Computed values

r2SCAN+rVV10 predicts that an O atom (bonded to Ru) of intact adsorbed RuO4 on clean m-HfO2(001) (coverage 0.95 per nm²) (remark: the surface is metastable, as it has a lower form; a bond of the surface opens) has a d_O-Ru of 1.64 Å and a height relative to the topmost heavy atom of the surface before adsorption of 2.6 Å.